First-principles data

hexagonal Sr2AgAuAs2 (space group P-6m2) by PBE => formation energy -0.86 eV per atom
orthorhombic Zr2VRu3Si3 (space group Amm2) by TPSS (remark: doubtful: it includes the strain energy of another functional's geometry) => formation energy -0.80 eV per atom
monoclinic FePt2Ni (space group P2/m) by PBEsol => formation energy -0.10 eV per atom
Sn2SbVO6 (space group Pmm2) by SCAN (remark: doubtful: it includes the strain energy of another functional's geometry) => formation energy -1.63 eV per atom
monoclinic Tl2V4O9 (space group C2/m) by PBE+U => formation energy -2.19 eV per atom
monoclinic CoCu (space group C2/m) by PBE => formation energy 0.14 eV per atom
monoclinic Ta3BiN4O4 (space group Cm) by rSCAN => formation energy -1.53 eV per atom
trigonal SnMoTe4 (space group P3m1) by rev-vdW-DF2 => formation energy 0.01 eV per atom
rhombohedral ZrTiPtSe6 (space group R3) by PBE (remark: doubtful: it includes the strain energy of another functional's geometry) => formation energy -0.91 eV per atom
cubic niobium iron antimonide (NbFeSb) (space group F-43m) by PBE => formation energy -0.35 eV per atom
orthorhombic Sn3C2Ge (space group Imm2) by PET-OMat-S (machine-learned potential) => formation energy 0.65 eV per atom
monoclinic Sc3In2Al3N8 (space group C2/m), C2/m configuration, 67% heteroatomic pairs by LDA (remark: doubtful: it includes the strain energy of another functional's geometry) => formation energy -1.37 eV per atom